HSE06 hybrid DFT predicts that Ti₂O(PO₄)₂ (101) (P-1, No. 2) (terminated by O over O, P, 2 O, OP and 2 O, from the bulk band edges) has an electron affinity (EA) of 6.69 eV. r2SCAN meta-GGA gives BaVN₂ (021) (Cmce, No. 64) (terminated by VN₂ over BaV, from the bulk band edges) an electron affinity (EA) of 2.63 eV. r2SCAN meta-GGA gives La₃ONSe₂ (001) (C2/m, No. 12) (terminated by Se over La, from the bulk band edges) an electron affinity (EA) of 3.34 eV. HSE06 hybrid DFT gives RuOF₂ (001) (Immm, No. 71) (terminated by F over RuO, from the bulk band edges) an electron affinity (EA) of 5.68 eV. HSE06 hybrid DFT gives the (021) surface of KBaFeO3 (Cmce) (ending in Ba over O, from the bulk band edges) an electron affinity (EA) of -0.38 eV. HSE06 hybrid DFT gives KCuAlF₆ (001) (Pnma, No. 62) (terminated by K over 3 F, from the bulk band edges) an electron affinity (EA) of 3.20 eV. HSE06 hybrid DFT predicts that the (110) surface of Ca6NbO8 (Fm-3m) (ending in half a plane of Ca over 2 O, from the bulk band edges) has an electron affinity (EA) of 2.37 eV. r²SCAN+rVV10 predicts that K₆Na₃AlSb₄ (10-10) (P6₃/mmc, No. 194) (terminated by 2 Sb over 2 K, from the bulk band edges) has an electron affinity (EA) of 2.63 eV.